DFT results

1. Ca3MgO4 (Cmmm): DFT-r2SCAN shear modulus of elasticity 84 GPa, Young modulus 205 GPa
2. CdGaSbS (R3m): DFT-r2SCAN shear modulus of elasticity 26 GPa, Young modulus 68 GPa
3. SrMg5In2 (Immm): DFT-r2SCAN shear modulus of elasticity 22 GPa, Young modulus 55 GPa
4. HfGeTe4 (Cmc2_1): r2SCAN+rVV10 shear modulus of elasticity 21 GPa, Young modulus 50 GPa
5. Ti3P-type Nb3Si: DFT-r2SCAN shear modulus of elasticity 78 GPa, Young modulus 205 GPa
6. HgGa4P4Se (R3m): r2SCAN+rVV10 shear modulus of elasticity 44 GPa, Young modulus 111 GPa
7. Tl2Mn3S6 (C2/m): DFT-r2SCAN shear modulus of elasticity 20 GPa, Young modulus 53 GPa
8. HfFeSi (Pnma): DFT-r2SCAN shear modulus of elasticity 104 GPa, Young modulus 258 GPa
9. LiCuO (I4/mmm): DFT-r2SCAN shear modulus of elasticity 36 GPa, Young modulus 93 GPa
10. AuPb2Sn (I-42m): r2SCAN+rVV10 shear modulus of elasticity 15 GPa, Young modulus 42 GPa
11. ZnZrCl6 (P-31c): r2SCAN+rVV10 shear modulus of elasticity 10 GPa, Young modulus 24 GPa
12. Na4SnO3 (Cc): DFT-r2SCAN shear modulus of elasticity 24 GPa, Young modulus 60 GPa
13. LiScSi2O6 clinopyroxene (C2/c): DFT-r2SCAN shear modulus of elasticity 66 GPa, Young modulus 166 GPa
14. orthorhombic silicon diselenide (Ibam): r2SCAN+rVV10 shear modulus of elasticity 7 GPa, Young modulus 18 GPa
15. MgAg2Au3 (Cmmm): DFT-r2SCAN shear modulus of elasticity 29 GPa, Young modulus 79 GPa
16. CsTbS2 (P6_3/mmc): DFT-r2SCAN shear modulus of elasticity 27 GPa, Young modulus 67 GPa